First-principles data

Calculations on the (210) surface of rock-salt HgTe (Fm-3m) (ending in HgTe over HgTe) with r2SCAN+rVV10 yield a surface energy of 0.5 J/m2.
With DFT (r2SCAN), we obtain for the ordered GeTe$_{0.5}$Se$_{0.5}$ (10$\bar{1}$4) surface (R$\bar{3}$m) (Ge$_2$TeSe-terminated, with Ge$_2$TeSe beneath, from the bulk band edges) an electron affinity χ of 3.8 eV.
Calculations on diffusion of interstitial selenium in ordered W$_{0.5}$Mo$_{0.5}$Se$_2$ (P$\bar{6}$m2) (path: the easiest) with r2SCAN+rVV10 on a learned potential's paths yield an activation barrier for hopping of 0.31 eV.
Calculations on As on P's site in Be2Sn2As3P (C2) (in the growth that favours it most) with r2SCAN with HSE06 band edges yield a formation energy with the Fermi level at midgap of -0.03 eV.